At the GFN1-xTB (tight binding) level, In$_5$P$_3$As$_2$ [Imm2, #44] shows a lowest optical-branch frequency at the BZ center (negative for an imaginary mode) of 34.19 cm^-1. At the HSE06 hybrid DFT level, mercury magnesium selenide (HgMgSe$_2$) [Pmc2$_1$, #26] shows a lowest optical-branch frequency at the BZ center (negative for an imaginary mode) of 23.87 cm^-1. At the DFT (PBEsol) level, In$_2$Al$_2$PAs$_3$ [C2/m, #12] (+1.2% biaxial strain in the (001) plane) shows a lowest optical-branch frequency at the BZ center (negative for an imaginary mode) of 58.44 cm^-1. At the DFT (PBEsol) level, potassium bismuth selenide (KBiSe$_2$) [R3m, #160] shows a lowest optical-branch frequency at the BZ center (negative for an imaginary mode) of 67.10 cm^-1, an average high-frequency dielectric constant of 9.306 and an isotropically averaged refractive index n(λ → ∞) of 3.051. At the DFT (PBEsol) level, CaSrNBr [P-3m1, #164] (on the lattice of SrCaNI) shows a lowest optical-branch frequency at the BZ center (negative for an imaginary mode) of 36.06 cm^-1, an average high-frequency dielectric constant of 4.995, an isotropically averaged refractive index n(λ → ∞) of 2.235 and a refractive index difference n$_e$ − n$_o$ of -0.046. According to EAM (force field), Pt$_5$Au intermetallic [P4/mmm, #123] has a lowest optical-branch frequency at the BZ center (negative for an imaginary mode) of 42.45 cm^-1. At the PET-OMAD-S (machine-learned potential) level, hexagonal Ir$_3$Ru$_3$MoTa [#187] shows a lowest optical-branch frequency at the BZ center (negative for an imaginary mode) of 107.2 cm^-1. At the r2SCAN meta-GGA level, strontium hafnate [Cmcm, #63] (on the lattice of SrPtO3) shows a lowest optical-branch frequency at the BZ center (negative for an imaginary mode) of 55.98 cm^-1, an average high-frequency dielectric constant of 4.146 and an isotropically averaged refractive index n(λ → ∞) of 2.036.